DFT results

compound	space group	method	optical transmission window width above the lowest-energy plasmon [eV]	photon-energy span of the hyperbolic band [eV]	CIE 1976 a,b chroma	perceptual lightness L*	a* value	b* (yellowness/blueness)
CaLuC₄	#141	r2SCAN	1.80	0.30	65	73	20	62
Lu₂HBr₂	#166	r2SCAN+rVV10	0.77	0.27	7	61	-1	-7
Li₃H₂	#194	r2SCAN	0.17	0.84	11	46	11	-1
NaLi₅Sn₂	#122	r2SCAN	0.00	0.00	39	51	7	-39
MgZr₂CF₄	#166	r2SCAN+rVV10	0.04	2.08	44	77	3	44
CaPtN	#38	r2SCAN+rVV10	0.00	2.43	0.00	76	0.00	0.00
CaYS₂	#166	r2SCAN	1.74	0.00	63	54	41	47
titanium oxybromide	#59	r2SCAN	0.31	1.89	40	59	27	30